First-principles data

Crystal  Symmetry  Case  Functional  Remark  Result
gas-phase reaction BH2(iBu) → BH3 + Me2C=CH2  -  -  PBE0-D3(BJ)//ωB97M-V  the same calculation in ωB97M-V missed its lab check; the saddle lies below the separated products  ΔH‡ (298 K), one step 50.3 kJ mol⁻¹
gallium–tin neutral-atom pair in isolation  -  lowest electronic state found, head-on collision, vs. center-of-mass energy  scalar-relativistic ωB97M-V  not checked against measurements  closest-approach distance at 1 eV 1.995 Å; closest-approach distance at 3 eV 1.859 Å; closest-approach distance at 10 eV 1.632 Å; closest-approach distance at 30 eV 1.385 Å; closest-approach distance at 100 eV 1.116 Å; closest-approach distance at 300 eV 0.886 Å
a-InGaZnO (In:Ga:Zn = 1:2:1)  -  O atom (bonded to 2 In and 2 Zn at 1.94 to 2.15 Å), defect-free, melt-quenched sample 1  HSE06 on r2SCAN geometries  such values missed their lab check; a learned potential made the glass; the sign means little, as η is near 1  ¹⁷O quadrupole coupling C_Q (eQV_zz/h) 1.42 MHz
T-phase (P42/nmc) HfO2 (101) film with 5 layers of metal ions and vacuum on both sides  -  indexed with a = 3.6 Å, b = 3.6 Å, c = 5.2 Å, O adatoms in a peroxo configuration, 4 per 45 Å² cell on each face  r2SCAN+rVV10  not checked against measurements; the film left that phase as it relaxed, and what it became depends on the search  deviation of the cation interplanar spacing d_1,2 from its bulk value (planes indexed from the higher-vacuum-level surface) 6.1 %; deviation of the cation interplanar spacing d_2,3 from its bulk value (planes indexed from the higher-vacuum-level surface) 5.1 %; deviation of the cation interplanar spacing d_3,4 from its bulk value (planes indexed from the higher-vacuum-level surface) 5.2 %; deviation of the cation interplanar spacing d_4,5 from its bulk value (planes indexed from the higher-vacuum-level surface) 10.6 %
reaction N2H4* + Cl* → NH2NH* + HCl* on Mo(110) precovered with 8.9 Cl per nm²  -  1.12 nm² of surface per periodic cell  RPBE//rev-vdW-DF2  the layer rearranges into a higher form than its reference, and a lower one may exist; the barrier may be too high, as the path starts above the reactants' lowest state  reaction barrier referenced to the separately adsorbed reactants 0.33 eV; reverse activation barrier from the separately adsorbed products 0.81 eV
Se(SiMe3)2 adsorbed on α-cristobalite SiO2(101) with 4.9 single silanols per nm²  -  not dissociated, surface concentration 0.61E14 cm-2  r2SCAN+rVV10  this method missed its lab check  adsorbate binding energy E_b (more negative = stronger binding) -0.84 eV
aqueous cleavage of the Ga-O bond of Ga(OH)2(H2O)-OSn(OH)3 (a cluster model of an oxide of In, Ga, Zn or Sn, such as IGZO or ITO) by HF2⁻  -  1 M etchant, 3 more waters treated explicitly, bond from the metal to the incoming group forms first  ωB97M-V/SMD//B3LYP-D4  this method missed its lab check; the change with temperature is unreliable; the metal has fewer neighbors than in many solids, so may react far more easily than its film; the metal may hold too few waters; ωB97M-V's barriers on metals are below measured ones; forms with a further bridge, which can be much lower, were left out  Gibbs free energy barrier at 80 °C (largest rise from the reactants or any preceding minimum) 20.4 kJ mol⁻¹; log10 of the pseudo-first-order Eyring rate constant per bond in s⁻¹ at 80 °C and 1 mol/L etchant 9.8
S replacing Mo at the coincidence heterointerface of the tetragonal polymorph of MoSi2, (110) face, and the N-terminated (111) face of TiN  -  one solute atom per 0.71 nm², with TiN strained 0.9% and 0.6% to fit a 4:9 surface-cell match at 0.1° rotation  PBEsol  the same calculation in r2SCAN missed its lab check; an idealized interface, with no sites tried inside the TiN; the fracture surfaces are metastable; a lower, rearranged form isn't counted  Rice-Wang change in work of separation per solute atom, solute on the MoSi2 fracture surface (negative if embrittling) -3.78 eV
a-InGaZnO (In:Ga:Zn = 3:1:1)  -  O atom (bonded to 2 In and 1 Ga; to 3 In and 1 Ga without the defect; 2.41 Å from the defect) at an O vacancy (charge +2; the missing O was bonded to 4 In; nearest metals In at 2.4 Å, Ga at 2.4 Å, In at 2.6 Å, In at 2.7 Å and In at 2.7 Å)  r2SCAN  such values missed their lab check; a learned potential made the glass; the structure isn't a minimum in HSE06  ¹⁷O quadrupole coupling C_Q (eQV_zz/h) 1.32 MHz; EFG asymmetry parameter η 0.39
gas-phase dissociative electron attachment e⁻ + SnMe3I → SnMe3 + I⁻  -  -  ωB97M-V//ωB97X-D3(BJ)  not checked against measurements  thermochemical threshold E_th(0 K) 0.07 eV
the gas-phase dissociative electron attachment e⁻ + ZrCpH2 → ZrH2⁻ + Cp  -  -  PBE0-D3(BJ)//ωB97X-D3(BJ)  not checked against measurements  thermochemical threshold E_th(0 K) 3.98 eV
the gas-phase dissociative ionization e⁻ + CoCp(NH3) → CoCp⁺ + NH3 + 2 e⁻  -  -  B2GP-PLYP-D3(BJ)//ωB97X-D3(BJ)  not checked against measurements  thermochemical threshold E_th(0 K) 8.45 eV
Si in place of Hf paired with a vacancy of O at the 180° domain wall on (010) in polar orthorhombic (Pca21) Hf0.5Zr0.5O2  -  with the tetragonal pattern reversed and the polar layers in register, which is locally Pbca, cations ordered in planes that alternate along c, charge 0, defect at (0, 0, 0) and (0.25, -0.25, 0.25) of the non-polar parent's cell, 3-fold O site, one defect per 53 Å² of wall, wall moving with oxygen crossing the cation plane  HSE06 on r2SCAN+rVV10 geometries  not checked against measurements  ΔE‡ for motion of the undefected domain wall, same area of wall 0.849 eV
F-terminated α-Al2O3(0001) (15.3 F/nm²)  -  reaction Al(OH)2* + F* + H2O(g) → Al(OH)3* + HF(g) at a top Al atom (originally bonded to 3 O and 3 F), simulation cell with a 1.37 nm² cross-section parallel to the surface  HSE06-D3(BJ)//r2SCAN+rVV10  not checked against measurements  ligand uptake energy (negative = exothermic) 0.26 eV
amorphous TiO2 surface with an OH density of 4.1 nm⁻²  -  reaction O-H* + MoCp2H2 → O-MoH2(C5H5)* + CpH (MoCp2H2 = bis(cyclopentadienyl)dihydridomolybdenum), cell footprint 1.46 nm²  rev-vdW-DF2//r2SCAN+rVV10  r2SCAN+rVV10 missed its lab check on barriers; a lower path may exist; one patch of a glass that a learned potential made  activation barrier relative to the adsorbed state 1.36 eV; apparent activation energy relative to the separated reactants 0.16 eV
gas-phase dissociative ionization e⁻ + V(NEtMe) → V + NEtMe⁺ (rearranged) + 2 e⁻  -  -  r2SCAN-D4//ωB97X-D3(BJ)  not checked against measurements; a ground state's spin is unsure  thermochemical threshold E_th(0 K) 8.84 eV
clean TiN (100) facet  -  reaction [C6H4N3]* + MoO2Cl2 → Cl* + [C6H4N3]MoO2Cl* at a full inhibitor layer of benzotriazole (bound by benzotriazole → C6H4N3* + ½ H2; 5.0 per nm²), less one molecule per cell,, cell footprint 1.78 nm²  r2SCAN+rVV10  not checked against measurements  ΔE_rxn (separated reactants → adsorbed products) -0.49 eV
bare Ru(0001) surface  -  reaction HfCl4 → HfCl3* + Cl* at a full inhibitor layer of methanethiol (bound by MeSH → CH3S* + ½ H2; 6.3 per nm²), cell footprint 1.57 nm²  r2SCAN+rVV10  not checked against measurements  ΔE_rxn (separated reactants → adsorbed products) -0.87 eV
elementary step Mo(NH3)Br2* → Mo(NH2)Br2* + H* on β-Mo2N(001) (Mo/N termination)  -  -  harmonic transition-state theory on optB88-vdW//rev-vdW-DF2  the same calculation in rev-vdW-DF2 missed its lab check on barriers; the barrier may be too low, as DFT didn't follow the whole path  log₁₀ of the forward rate constant k_f (s⁻¹) at 200 °C 2.2; log₁₀ of the forward rate constant k_f (s⁻¹) at 300 °C 4.0; log₁₀ of the forward rate constant k_f (s⁻¹) at 400 °C 5.3; log10 of the reverse rate constant in s⁻¹ at 300 °C, per site at unit coverages 0.7
LuSi  Cmcm, orthorhombic  off-center Cl_Lu  PBEsol + defect scattering theory  not checked against measurements  average residual resistivity per at.% over crystal directions, dilute limit 50.0 μΩ cm per at.%
low-density amorphous structure of InGaZnO4 at 4.75 grams per cubic centimetre  -  O atom (bonded to 4 Zn; 3.78 Å from the defect) at interstitial H (charge +1; as a hydroxyl; nearest metals In at 2.6 Å, In at 2.7 Å, Zn at 3.0 Å, Zn at 3.6 Å and Zn at 3.8 Å)  HSE06 on r2SCAN geometries  such values missed their lab check; a learned potential made the glass  ¹⁷O quadrupole coupling C_Q (eQV_zz/h) 1.84 MHz
SiClI3 adsorbed on Si-terminated tetragonal MoSi2(112)  -  -  optB88-vdW//rev-vdW-DF2  the same calculation in rev-vdW-DF2 missed its lab check on binding energies; an adsorbate has partly split  adsorption Gibbs free energy ΔG_ads(T, p) at T = 200 °C and p = 10 Pa, harmonic approximation -0.81 eV; adsorption Gibbs free energy ΔG_ads(T, p) at T = 300 °C and p = 10 Pa, harmonic approximation -0.56 eV; adsorption Gibbs free energy ΔG_ads(T, p) at T = 400 °C and p = 10 Pa, harmonic approximation -0.32 eV
reaction Cu(dmap)2* → Cu(CH3N(CH3)CH2CH(CH2)O)(dmap)* + H* on Al-terminated θ-CuAl2(001) precovered with 1.6 dmap per nm²  -  1.83 nm² cell, dmap: 1-dimethylamino-2-propoxide  rev-vdW-DF2  the surface itself rearranges; the layer rearranges into a higher form than its reference, and a lower one may exist; a lower path, on which other bonds change too, may exist  stretched C-H bond length in the TS geometry (bond breaking) 1.61 Å; modulus of the imaginary harmonic frequency of the transition structure on a rigid slab 1308 cm^-1; net charge on the adsorbate at the saddle point (Bader partitioning) -2.86 e; zero-point energy correction to the forward activation energy -0.18 eV
(3 NH2 + 1 NH3) per 4 top Al atoms on AlN(0001)  -  reaction N-H* + SiMe2(NMe2)2 → N-SiMe2(NMe2)* + HNMe2 (SiMe2(NMe2)2 = bis(dimethylamino)dimethylsilane), A = 1.00 nm², P = 10 Pa  transition-state theory on rev-vdW-DF2//r2SCAN+rVV10  this method missed its lab check on sticking probabilities; includes a surface proton's move; the polar slab has an unscreened field  log10 of the reverse rate constant in s⁻¹ at 250 °C -5.1